Simulation summary

When RuH2(CO)3(g) dissociating to RuH2(CO)2(g) and CO(g) is calculated with ωB97M-V//ωB97X-D3(BJ) (remark: not checked against measurements), the bond dissociation energy at 0 K is 1.48 eV.
We ran CCSD(T)//ωB97X-D3(BJ) on the gas-phase dissociation SiCl2(SMe2) → SiCl(SMe2) + Cl (remark: not checked against measurements) and found that its bond dissociation energy at 0 K is 4.25 eV.
We ran ωB97M-V//ωB97X-D3(BJ) on TiCl2(NH3) → TiCl(NH3) + Cl (gas phase) (remark: not checked against measurements; a ground state's spin is unsure) and found that its bond dissociation energy at 0 K is 5.25 eV.
When the gas-phase dissociation SiF3(OEt) → SiF2(OEt) + F is calculated with B2GP-PLYP-D3(BJ)//ωB97X-D3(BJ) (remark: not checked against measurements), the bond dissociation energy at 0 K is 6.98 eV.
When AsOBr2 → AsOBr + Br (gas phase) is calculated with ωB97M-V//ωB97X-D3(BJ) (remark: not checked against measurements), the bond dissociation energy at 0 K is 0.73 eV.
When homolytic cleavage of the P–I bond in gaseous PI is calculated with ωB97M-V//ωB97X-D3(BJ) (remark: not checked against measurements), the bond dissociation energy at 0 K is 2.13 eV.
When MnCl(CO) → Mn(CO) + Cl (gas phase) is calculated with r2SCAN-D4//ωB97X-D3(BJ) (remark: not checked against measurements; a ligand is only loosely held, with no true bond), the bond dissociation energy at 0 K is 5.05 eV.
When the gas-phase dissociation Ta(NtBu)F2 → TaF2 + NtBu is calculated with PBE0-D3(BJ)//ωB97X-D3(BJ) (remark: not checked against measurements; a ground state's spin is unsure), the bond dissociation energy at 0 K is 5.82 eV.
We ran PBE0-D3(BJ)//ωB97X-D3(BJ) on the gas-phase dissociation AlH2(OSiMe3) → AlH(OSiMe3) + H (remark: not checked against measurements) and found that its bond dissociation energy at 0 K is 3.36 eV.
We ran ωB97M-V//ωB97X-D3(BJ) on the gas-phase dissociation SnMe3(OSiMe3) → SnMe3 + OSiMe3 (remark: not checked against measurements) and found that its bond dissociation energy at 0 K is 4.34 eV.
We ran CCSD(T)//ωB97X-D3(BJ) on the gas-phase dissociation iPrCpH → C5H5 (SMILES [C]1=CC=CC1) + iPr (parent molecule: 1-isopropylcyclopentadiene) (remark: not checked against measurements) and found that its bond dissociation energy at 0 K is 4.48 eV.
When MnH(CO)3 → Mn(CO)3 + H (gas phase) is calculated with PBE0-D3(BJ)//ωB97X-D3(BJ) (remark: not checked against measurements; a ground state's spin is unsure), the bond dissociation energy at 0 K is 2.39 eV.
We ran PBE0-D3(BJ)//ωB97X-D3(BJ) on SnHCl2 → SnHCl + Cl (gas phase) (remark: not checked against measurements) and found that its bond dissociation energy at 0 K is 2.52 eV.
When SiF3(OSiH3) → SiF2(OSiH3) + F (gas phase) is calculated with CCSD(T)//ωB97X-D3(BJ) (remark: not checked against measurements), the bond dissociation energy at 0 K is 7.11 eV.
When the gas-phase dissociation Mo(MeCp)(CO)2(NO) → Mo(MeCp)(CO)2 + NO is calculated with ωB97M-V//ωB97X-D3(BJ) (remark: not checked against measurements; far from the other functionals), the bond dissociation energy at 0 K is 3.09 eV.
We ran r2SCAN-D4//ωB97X-D3(BJ) on CF2Cl2 → CFCl2 + F (gas phase) (remark: not checked against measurements) and found that its bond dissociation energy at 0 K is 4.75 eV.